MnPt7 (Fm-3m)
functional: DFT (r2SCAN)
calculated band gap in the presence of spin-orbit coupling: 0.00 eV

KNaNdO₅Ta (P4/nmm, #129)
functional: DFT (r2SCAN)
n(K 3p) per atom summed over filled states: 6.0
potassium 3p band centre (filled states only, valence band top at zero): -12.67 eV
n(Nd 5d) per atom summed over filled states: 1.2
neodymium 5d band centre (filled states only, valence band top at zero): -2.61 eV
n(Ta 5d) per atom summed over filled states: 2.5
tantalum 5d band centre (filled states only, valence band top at zero): -3.30 eV

Ir₇PtRh₂ (P-1, #2), recoil-free γ-ray resonance absorption by iridium-193
functional: DFT (r2SCAN)
mean isomer shift δ with respect to metallic iridium: 0.10 mm/s

RuSiY (Pnma, #62)
functional: DFT (r2SCAN)
N_4d(EF) of Y in states/(eV·Y atom): 0.75
N_4d(EF) of Ru in states/(eV·Ru atom): 0.84
N_3p(EF) of Si in states/(eV·Si atom): 0.51

Cl₃I₄Nb₃Te (P3m1, #156)
functional: r²SCAN+rVV10 shifted to the HSE06 gap
calculated offset of the absorption onset above the band gap: 0.01 eV
absorption threshold for vertical transitions at α = 10 μm⁻¹: 1.80 eV
coefficient of direct absorption for 589 nm light: 2.1 per μm
ideal solar cell efficiency η (thickness L = 0.5 μm, direct absorption): 30.4 %

Ag₂F₃ (C2/c, #15)
functional: DFT (r2SCAN)
AFM ordering temperature (TN): 139 K
mean-field critical temperature: 241 K
Curie-Weiss temperature θCW: -192 K
magnon bandwidth: 140 meV
max. magnon speed: 62 km s⁻¹
smallest spin wave velocity: 27 km s⁻¹

AuGaIn (P4/nmm, #129)
functional: DFT (r2SCAN)
product of resistivity and electron mean free path along the least favourable axis: 12.2 ×10⁻¹⁶ Ω m²

InMg₂N (P6₃/mmc, #194)
functional: DFT (r2SCAN)
density of states at the Fermi level: 0.26 per eV per atom